* SrAu2In in No. 194: r2SCAN lattice parameter a 4.768 Å, c 10.10 Å
* TaGaOCl4, Br-on-Cl substitution in a sheet, 1/16 substitution: HLE17 ionization potential 8.81 eV
* InTaOBr4 in No. 5, 2D sheet, 4L: rVV10 ionization potential 6.15 eV
* GeSiO4 in No. 113, neutral Si vacancy, 24 atoms/cell: B3LYP (remark: doubtful: the moment doesn't fit the electron count, so bands are partly filled on this k-mesh) calculated width of the largest electronic gap close to E_F 3.561 eV, calculated ε(lowest unoccupied) − ε(highest occupied) 0.000 eV, net μ_spin per cell 3.75 μ_B, largest single-site spin moment (m_max) 0.566 μ_B
* Pt2CoCu4 in C2/m: EAM (force field) volume 12.3 Å³ per atom
* Pb5STe4 in No. 71: HSE06 volumetric mass density 7.962 g/cm³, mean distance to the closest neighbouring atom 3.159 Å, lattice parameter a 4.515 Å, unit-cell edge length b 6.432 Å, c 22.67 Å, mean nearest-neighbour (NN) distance of tellurium for a coordination number of 6 3.239 Å
* C3N2H4I in No. 12, 2D sheet, 2L: HSE06+D3 geometric thickness (center to center of the outermost atoms) 4.384 Å, avg. interlayer spacing 3.304 Å
* Zr4InGeN2 in P-6m2: r2SCAN density of states within about 0.4 eV of the Fermi energy 0.421 states/eV per atom